First-principles data

otherwise Cl-covered Ge(001)-2×1, reaction AsH3(g) → AsH2* + H* (dissociative adsorption) at the two atoms of one dimer (bare Ge and bare Ge), 2.56 nm² cell by transition-state theory on rev-vdW-DF2//r2SCAN+rVV10 (remark: r2SCAN+rVV10 missed its lab check on barriers) => log10 of the rate in s⁻¹ per unoccupied site for gas-phase reactant at 1 Torr crossing the barrier at 300 °C 3.5, log10 of the rate in s⁻¹ per unoccupied site for gas-phase reactant at 1 Torr crossing the barrier at 400 °C 3.3, log10 of the rate in s⁻¹ per unoccupied site for gas-phase reactant at 1 Torr crossing the barrier at 500 °C 3.2, log10[k(300 °C)/s⁻¹], starting from the adsorbed state 5.4, log10[k(400 °C)/s⁻¹], starting from the adsorbed state 6.5, log10[k(500 °C)/s⁻¹], starting from the adsorbed state 7.3
bare m-HfO₂(-111) surface, ordered monolayer of the alcohol C4H10O (R-OH → RO* + H*, R = butyl, H* on a surface anion), areal density 2.29 nm⁻², 1-molecule supercell by rev-vdW-DF2 (remark: this kind of calculation missed its lab check; such changes were mostly too negative) => ΔΦ (vacuum level shift, no band bending) -0.71 eV
charge-compensated Gd/Ce co-doped polar orthorhombic HfO₂ (Pca2_1) with Gd on 6.25% and Ce on 3.12% of cation sites and vacancies on 1.56% of O sites, fully relaxed Hf₂₉Gd₂CeO₆₃ supercell, one special quasi-random structure by PBEsol (remark: not checked against measurements) => VRH bulk modulus 210 GPa, Hill average of the shear modulus, μH 100 GPa
bulk ZnO (P63mc) in which molybdenum occupies 2.78% of the zinc positions (impurity density 1.2×10²¹ cm⁻³), ordered neutral dopants, r2SCAN lattice parameters of the pristine host, site symmetry 3m, spin-orbit coupling neglected by LAK on r2SCAN geometries (remark: not checked against measurements) => dopant-induced VB edge shift (host-core reference) -0.007 eV, valence-band-edge spectral weight after doping 80 %, Mo contribution to the valence band maximum 0.1 %, VBM spin splitting (minority − majority) 0.004 eV, CBM energy of the doped crystal relative to the pristine CBM, after alignment at the host cores -0.034 eV, remaining spectral weight at the bottom of the conduction band 98 %
amorphous ternary oxide containing indium and zinc in a mole ratio of 1 to 5, nearest metal to an H on metal at interstitial H (charge -1) by HSE06 on r2SCAN geometries (remark: such values missed their lab check; a learned potential made the glass; most sites probably have a lower form) => average magnitude of C_Q(⁶⁷Zn) over 8 such Zn sites 22.6 MHz, ⁶⁷Zn C_Q magnitude (min of 8 Zn sites) 8.2 MHz, greatest magnitude of C_Q = e²qQ/h for ⁶⁷Zn among 8 sites where the species is Zn 31.4 MHz, 1σ variation over 8 Zn sites in the unsigned ⁶⁷Zn NMR quadrupolar coupling C_Q 8.1 MHz
amorphous InGaZnO_x (In/Ga/Zn molar ratio 1/3/6), Ga atom (neighbours O at 1.85, 1.88 and 1.96 Å; H at 1.55 Å; nearest metal Zn at 2.75 Å; 1.55 Å from the defect) at an O vacancy holding two H (charge 0; as two H on metals; the missing O was bonded to 1 Ga and 3 Zn; nearest metals Zn at 2.0 Å, Zn at 2.1 Å, Ga at 2.6 Å, Zn at 2.8 Å and Zn at 3.3 Å) by HSE06 ΔSCF on r2SCAN geometries (remark: not checked against measurements; a learned potential made the glass) => XPS chemical shift ΔEb of the Ga 2p level relative to its mean in the defect-free film 0.52 eV
the gas-phase dissociative ionization e⁻ + Ru(MeCp)(dmpd) → Ru(dmpd) + MeCp⁺ + 2 e⁻, dmpd: 2,4-dimethylpentadienyl by PBE0-D3(BJ)//ωB97X-D3(BJ) (remark: not checked against measurements; a ground state's spin is unsure) => thermodynamic energy threshold E_thr at 0 K 13.12 eV
oxygen vacancy in amorphous In–Ga–Zn–O (In:Ga:Zn = 5:1:6), N = 162 atoms, sample 6 by HSE06 + transition-state theory with r2SCAN prefactors (remark: a learned potential made the glass; not checked against measurements) => log10 of the defect diffusion coefficient in cm²/s at 100 °C, with the Fermi level at the CBM and trapping at charge 0 -13.3, log10 of the defect diffusion coefficient in cm²/s at 200 °C, with the Fermi level at the CBM and trapping at charge 0 -10.8, log10 of the defect diffusion coefficient in cm²/s at 300 °C, with the Fermi level at the CBM and trapping at charge 0 -9.2, log10 of the defect diffusion coefficient in cm²/s at 400 °C, with the Fermi level at the CBM and trapping at charge 0 -8.2
Hf_Ti substitutional defect at the 180° DW on (100) in tetragonal PbTiO₃, SrTiO₃-clamped a and b axes, net charge 0 on the defect, crystal coordinates (0.5, 0.5, 0.5) in the non-polar parent cell, defect density on the wall 1 per 65 Å² by r2SCAN on r2SCAN+rVV10 geometries (remark: not checked against measurements) => binding energy of the defect to the domain wall, positive for attraction 0.083 eV, absolute energy difference between the two domains 0.000 eV
TiSi₂ [Fddd], Cr atom occupying a Si lattice site (CrSi), a < b < c axis setting by r2SCAN (remark: it's magnetic in only some functionals) => defect relaxation volume (192-site supercell) 3.9 Å³, minimum interatomic distance between the defect atom and Si 2.54 Å, net atomic charge of the Cr defect atom from Bader analysis 0.29 e, local magnetic moment of the Cr defect atom, positive when parallel to the cell's total moment 2.67 Bohr magnetons
adsorbed F atom on the Si-terminated tetragonal MoSi₂(112) surface precovered with 7.3 Si atoms/nm², periodic surface cell of 1.24 square nanometres by r2SCAN+rVV10//rev-vdW-DF2 (remark: the same calculation in rev-vdW-DF2 missed its lab check on clean surfaces; the surface itself rearranges; the layer rearranges into a lower form than its reference; the search may have missed a lower arrangement of the layer) => adsorption energy (negative values indicate binding) -5.43 eV, E_ads − E_ads(clean surface), positive if weaker 0.12 eV
corundum (Al₂O₃), pair made of interstitial Cu and a N atom occupying an O lattice site (Cuᵢ–N_{O}), most favourable atomic arrangement for each defect charge by HSE06 (remark: the supercell may bias an open shell's anisotropy; not checked against measurements) => E_f(strained) − E_f(unstrained) for q = +1 at EF = E_VBM, hydrostatic ΔV/V0 = -1.5% 294 meV, E_f(strained) − E_f(unstrained) for q = +1 at EF = E_VBM, hydrostatic ΔV/V0 = +1.5% -284 meV, strain-induced shift in formation energy under -2% in-plane biaxial strain on (001), q = +1, EF = E_VBM 391 meV, strain-induced shift in formation energy under +2% in-plane biaxial strain on (001), q = +1, EF = E_VBM -126 meV, strain-induced shift in formation energy for the lowest-energy defect orientation, uniaxial stress along [100], -1% strain, q = +1, EF = E_VBM 42 meV, strain-induced shift in formation energy for the lowest-energy defect orientation, uniaxial stress along [100], +1% strain, q = +1, EF = E_VBM -47 meV
aqueous Si-Sn scission with OH⁻ as the etching species (SiH₂(OH)-SnH₃ cluster for SiGeSn), 3 extra explicit H2O, [etchant] = 1 M, associative pathway by DLPNO-CCSD(T)/CBS//B3LYP-D4 plus ωB97M-V/SMD solvation (remark: this method missed its lab check) => ΔG‡(25 °C, largest rise from reactants or any earlier minimum) 59.8 kJ mol⁻¹, log₁₀(k_TST/s⁻¹) per bond (25 °C, [etchant] = 1 M) 2.3
gaseous WH3, name: tungsten trihydride by ωB97M-V without VV10//ωB97X-D3(BJ) (remark: not checked against measurements) => rotationally averaged electronic polarisability in the static limit 7.65 Å³
Be and Ge co-doped wurtzite AlN (25% and 25% of cation sites, respectively), fully relaxed Al₂₄Be₁₂Ge₁₂N₄₈ supercell, one special quasi-random structure by r2SCAN (remark: not checked against measurements) => lattice parameter a 3.048 Å, cell length c 4.924 Å
wurtzite AlN with Mg on 8.33% of the cation sites and Zr on 8.33% of the cation sites, (0001) film at +2% biaxial strain, one quasi-random Al40Mg4Zr4N48 cell by r2SCAN+rVV10 (remark: this method missed its lab check) => ε∞ (E ⊥ c) 4.62, optical dielectric constant along the c-axis 4.85
V_O–F complex near the a-Al₂O₃/a-SiO₂ interface, z = 1.2 Å into amorphous Al₂O₃, with z = 0 at interface 1 by HISS (remark: one site in one model; not checked against measurements) => F binding energy at fixed charge state q = +1 (free-atom reference, positive = bound) 7.37 eV, energy required to remove the F atom to a free atom, with the Fermi level at the CBM of amorphous Al₂O₃ 5.04 eV
gaseous MoCpCl(CO)⁻, doublet, anion of: carbonylchloro(cyclopentadienyl)molybdenum by ωB97X-D3(BJ) => smallest molybdenum–carbon internuclear separation (central atom to ligand) 1.883 Å, largest Mo–C separation between centre and ligand 2.446 Å, d(Mo–Cl) 2.429 Å, bond angle ∠(C–Mo–Cl) 107 °, angle at Mo between C and the center of the Cp ring 121 °, angle at Mo between Cl and the center of the Cp ring 133 °
dissociative ionization of gaseous ClO₂F into ClO₂ + F⁺ + 2 e⁻ by electron impact by PBE0-D3(BJ)//ωB97X-D3(BJ) (remark: not checked against measurements) => thermodynamic energy threshold E_thr at 0 K 19.49 eV
hydrogen-passivated Si₀.₅Ge₀.₅(100)-2×1 surface (one H on each dimer atom), C atom (in C9H24HfN3; bonded to 3 H and N; one of 3 alike) of the adsorbed product of the step Si-H* + Hf(NEtMe)4 → Si-Hf(NEtMe)3* + HNEtMe, surface coverage 0.82 nm⁻² by PBEsol ΔSCF on r2SCAN+rVV10 geometries (remark: not checked against measurements; one random arrangement of the alloy; the product may have lower forms) => C 1s CLS (reference: C bound to 3 H and 1 N in gas-phase TEMAHf) -0.49 eV
a-InGaZnO₄ (low density, 4.75 g/cc), Ga atom (neighbours O at 1.76, 1.77 and 1.80 Å; nearest metal Ga at 3.07 Å; 2.54 Å from the defect) at an O vacancy (charge +2; the missing O was bonded to 1 In, 1 Ga and 1 Zn; nearest metals Zn at 1.9 Å, In at 2.2 Å, Ga at 2.5 Å, Ga at 3.2 Å and Ga at 3.3 Å) by r2SCAN ΔSCF (remark: not checked against measurements; a learned potential made the glass; without the cell's charged background, about 0.2 eV higher per unit of positive charge) => XPS chemical shift ΔEb of the Ga 2p level relative to its mean in the defect-free film 0.97 eV
ordered Hf₀.₅Zr₀.₅O₂ [Cmmm], As atom occupying a Zr lattice site (AsZr), Δμi = 0 for all elements, relative to the elemental phases by HSE06 (remark: a hybrid suits this metal reservoir poorly; not checked against measurements) => formation energy with the Fermi level at midgap 8.29 eV, thermodynamically stable charge state at EF = E_VBM + Eg/2 1 e, defect formation energy ΔHD,q (q = +1, EF = EV) 5.63 eV, defect formation energy ΔHD,q (q = -1, EF = EV) 11.21 eV
Ge-doped monoclinic ZrO₂ (P21/c) with 3.12% of cation sites substituted, fully relaxed Zr₃₁GeO₆₄ supercell, one special quasi-random structure by r2SCAN (remark: not checked against measurements) => relative energy with respect to the ferroelectric Pca2_1 phase -46.6 meV per formula unit
h-BN [P63/mmc], O on N's site next to a vacancy of B, at the measured lattice, charge -2, atom: N with 3 B at 1.43 to 1.65 Å, 1.8 Å from the defect by PBEsol ΔSCF on r2SCAN geometries (remark: such values missed their lab check) => change in nitrogen 1s binding energy from its perfect-crystal value -3.02 eV
amorphous SiO₂ bearing 4.1 fluorine atoms per square nanometer, N atom (bonded to 2 C, and to Si of the surface) of intact adsorbed imidazole, surface coverage 0.69 nm⁻² by r2SCAN on r2SCAN+rVV10 geometries (remark: one small patch, and a learned potential made the glass; the surface is metastable, as it has a lower form) => ground-state partial charge on N from Bader analysis -1.50 e, final-state Bader charge of N, including the core-hole charge -1.28 e, Bader electrons gained by the adsorbate upon core-hole creation (overestimates the charge transfer) 0.16
amorphous In-Ga oxide (In:Ga = 3:1), O atom (of a hydroxyl; neighbours In at 2.12 Å (which has 5 O), In at 2.28 Å (6 O), In at 2.30 Å (6 O); H at 0.987 Å; 0.99 Å from the defect) at interstitial H (charge +1; as a hydroxyl; nearest metals In at 2.4 Å, Ga at 2.7 Å, In at 2.7 Å, In at 2.8 Å and In at 2.9 Å), 1 eV broadening, energy scale calibrated to ZnO's measured peak by r2SCAN with a full core hole (remark: not checked against measurements; a learned potential made the glass) => height of the only peak in the O K-edge absorption cross-section 1.19 Mb
reaction (EtCp)* → cyclo[C(CHCH3)CHCHCHCH]* + H* on Ru/Si-terminated CsCl-type RuSi(110) by optB88-vdW//rev-vdW-DF2 (remark: not checked against measurements) => reaction energy for separately adsorbed reactants and products 0.29 eV
electron-induced cleavage of a free CrO₂(NH₂)₂ molecule into neutral CrO₂(NH₂), the NH₂⁺ fragment ion and 2 outgoing electrons by CCSD(T)//ωB97X-D3(BJ) (remark: not checked against measurements; some of this molecule's thresholds have a large triples correction; a structure keeps a stray imaginary mode; spin-contaminated) => thermodynamic energy threshold E_thr at 0 K 14.13 eV
clean Si0.25Ge0.75(001)-2×1, band of the Si-H stretch of SiH3 bonded to Si (the higher in wavenumber of 2 such; one mode per cell) at the reacting site after the step Si2H6(g) → Si2H5* + H* (at the two atoms of one dimer (bare Si and bare Si)), slab model with a cell area of 2.5 nm² by rev-vdW-DF2 (remark: the product may have lower forms) => ω_harm 2130 cm-1
Sn on Ga's site near the interface of amorphous SiO2 on amorphous InGaZnO4, 6.3 Å into the amorphous InGaZnO4 from interface 1 by HISS (remark: one site in one model; shallow levels aren't counted) => Fermi-level-independent charge state in the band gap of amorphous InGaZnO₄ 1 e
HfO₂ (polar orthorhombic, No. 29) doped with La and Mo on 6.25% and 3.12% of the cation sites respectively, fully relaxed Hf₂₉La₂MoO₆₄ supercell, one special quasi-random structure by HSE06 (remark: not checked against measurements) => one third of the trace of the optical dielectric tensor 4.46
OsAl [Pm-3m], V_Os–H complex, H coordinated by 1 Os and 4 Al by r2SCAN (remark: not checked against measurements) => binding energy Eb between the vacancy and the H interstitial (zero-point vibrations omitted, positive if binding is favourable) 0.81 eV, ZPE-corrected binding energy of interstitial hydrogen to the vacancy (positive for attraction) 0.86 eV